First-principles data

At the DFT (PBEsol) level, calcium bismuth antimonide (Ca8BiSb5) [I-4, tetragonal] shows a mean density of states in a window of roughly ±0.4 eV centred on EF of 0.592 states/eV per atom.